Calculations on WMoAuAl$_{5}$ in Pmm2 with hybrid DFT (HSE06) yield a volume of 15.1 Å³ per atom.

With DFT (LDA), we obtain for Co$_{2}$PtNi in Pmmm a formation energy of -0.01 eV per atom.